DFT results

hafnium platinum zirconium nitride (HfPt₃Zr₄N₂) in No. 69 | MS-B86bl | volume: 16.7 Å³/atom
cesium silver bromide (Cs₂AgBr) in No. 123 | SevenNet-l3i5 (machine-learned potential) | volume: 44.0 Å³/atom